Computed values

Ru in place of one Mo atom 2.1 Å below the Mo(110) surface; r²SCAN+rVV10 on rescaled rev-vdW-DF2 geometries (remark: the same calculation in rev-vdW-DF2 missed its lab check on pure metals); substitutional energy of Ru at the Mo site (μ_Ru and μ_Mo from the pure solids) 0.67 eV; segregation energy E$_{seg}$ with respect to the same type of site at a depth of 4.4 Å (negative if this site is favoured) 0.05 eV
SiMe3(OMe) adsorbed on α-quartz SiO2(0001) with 9.7 geminal silanols per nm², coverage 0.70 per nm², intact; r²SCAN+rVV10 (remark: this method missed its lab check); adsorption energy E$_{ads}$ (negative = exothermic) -0.67 eV
CH$_3$CH(CH)CH$_3$ on Al/Ni-terminated NiAl(110); optB88-vdW//rev-vdW-DF2 (remark: the same calculation in rev-vdW-DF2 missed its lab check); ΔE$_{form}$ (ref. CH$_4$(g) and H$_2$(g)) 3.15 eV
P21/c monoclinic phase of ZrO$_2$ with Ge dopants occupying 6.25% of cation sites, clamped to the polar phase's (111) plane at 0% biaxial strain, in its own lowest orientation, one quasi-random Zr30Ge2O64 cell; HSE06 on r²SCAN+rVV10 geometries (remark: not checked against measurements; the monoclinic phase is strongly distorted); HOMO energy relative to the polar Pca2_1 film, anion-aligned -0.18 eV; conduction-band-minimum shift from the polar Pca21 film's value, anion-aligned -0.02 eV
gas-phase dissociative ionization e⁻ + S2 → S⁺ + S + 2 e⁻, parent molecule: disulfur; ωB97M-V//ωB97X-D3(BJ) (remark: not checked against measurements); thermochemical threshold E$_{th}$(0 K) 14.87 eV
a-In–Ga–Zn–O with cation ratio In:Ga:Zn = 2:2:1, O atom (bonded to 2 Ga and 1 Zn; 2.90 Å from the defect) at interstitial H (charge +1; as a hydroxyl; nearest metals Ga at 2.2 Å, Ga at 2.5 Å, Ga at 2.7 Å, In at 2.8 Å and Ga at 3.3 Å); r2SCAN (remark: not checked against measurements; a learned potential made the glass; without the cell's charged background, about 0.2 eV higher per unit of positive charge; with the core hole its sign may differ); O 1s binding energy shift in the initial-state approximation, relative to the O mean in the pristine film 0.27 eV; O 1s BE shift (initial state only, same atom, defective minus pristine) 0.07 eV
gas-phase dissociation ScCl2(OMe) → ScCl(OMe) + Cl; r²SCAN-D4//ωB97X-D3(BJ) (remark: not checked against measurements); bond dissociation energy (BDE) at 0 K 5.29 eV
tetragonal strontium titanium trioxide, Va$_{\mathrm{O}}$-Va$_{\mathrm{Sr}}$ associate, charge +1, spin 1/2, on the O site with 4 Sr and 2 Ti at a mean 2.49 Å, about C1 symmetry, nucleus: Ti with 6 O at 1.80 to 2.30 Å, 2.3 Å from the atom with the most spin; HSE06 (remark: this charge is never the stable one; some of the distortion may be the host's own); ⁴⁷Ti isotropic hyperfine coupling constant 0.94 MHz; dipolar hyperfine constant T for ⁴⁷Ti (A∥ = a$_{iso}$ + 2T) -0.35 MHz; ⁴⁷Ti quadrupolar coupling constant 26.7 MHz; nuclear quadrupole coupling asymmetry η 0.22; spin-up minus spin-down electron count in the atom's Voronoi cell -0.005 electrons; N$_d$↑ − N$_d$↓ in the atom's PAW sphere -0.005 electrons